Calculations on BiAsSe4 (space group Cm) with PET-OMat-S (machine-learned potential) yield an energy of formation of 0.01 eV per atom.

Calculations on a free-standing 2D crystal of TiSnS2Se2 with PET-MAD-S 1.6 (machine-learned potential) yield an energy of formation of -0.89 eV per atom.

Calculations on Li7TiO6 (space group R3) with SevenNet-0 (machine-learned potential) yield an energy of formation of -2.07 eV per atom.

With PBE, we obtain for Sr2AsH (space group P4/mmm) an energy of formation of -0.85 eV per atom.

With LDA, we obtain for CsSb (space group P63/mmc) an energy of formation of 0.60 eV per atom.

Calculations on TiTaVSi6 (space group P2) with PBEsol yield an energy of formation of -0.61 eV per atom.

With PBE, we obtain for HfSnPtSe6 (space group P3m1) (remark: doubtful: it includes the strain energy of another functional's geometry) an energy of formation of -0.66 eV per atom.

With MACE-MPA-0 (machine-learned potential), we obtain for Sr2TiTaO6 (space group P4/mmm) an energy of formation of -3.20 eV per atom.